First-principles data

1. Sc4InGeC2 in P-6m2, #187, neutral In antisite on the Sc site (InSc) (site 1 of 2), cell size N_atoms = 32: r²SCAN mean outward shift of the defect site's first shell of neighbours 0.076 Å, largest shift of a host atom 0.269 Å
2. Ta2CN in P-6m2, #187, neutral vacancy on the C sublattice (VC), cell size N_atoms = 36: r²SCAN mean outward shift of the defect site's first shell of neighbours 0.040 Å, largest shift of a host atom 0.042 Å